1. D022 TaAl3 (I4/mmm): r²SCAN+D3(BJ) electronic density of states near the Fermi level (within about 0.4 eV) 0.154 states/eV per atom
2. Pb2FeNbO6 (Amm2), neutral Pb vacancy, 30-atom cell: PBEsol (remark: not the ground state) electronic density of states near the Fermi level (within about 0.4 eV) 0.201 states/eV per atom, spin polarisation of the electronic states near the Fermi level -30.88 %, highest spin magnetic moment among all atomic sites 3.227 μB